Calculated properties

r2SCAN+rVV10 run on RbAl(OH)4 (I-4, No. 82) finished: volume = 11.8 Å³ per atom
r2SCAN with independent particles and HSE06's gap, at long wavelengths run on K2Cu2TiSe4 (P222, No. 16), gap: HSE06, wavelength: 589, thickness: 500 finished: long-wave refractive index by independent particles = 2.46, long-wave birefringence by independent particles = 0.272
PBE run on LiMg2BC2 (P42/mnm, No. 136) finished: magnetic moment = 0.00 μB per atom
r2SCAN run on Li2HoSi2 (I4/mmm) finished: volume = 17.8 Å³ per atom